r2SCAN meta-GGA run on La2Ni3Ir (space group No. 166) finished: net magnetic moment μ = 0.00 μ_B/atom
r2SCAN meta-GGA run on Ca2ZrF8 (space group I-42m) finished: net magnetic moment μ = 0.00 μ_B/atom
r2SCANh run on CsFeF4 (space group No. 123) finished: net magnetic moment μ = 0.00 μ_B/atom
r2SCAN+rVV10 run on AuAlS2 (space group No. 154) finished: net magnetic moment μ = 0.00 μ_B/atom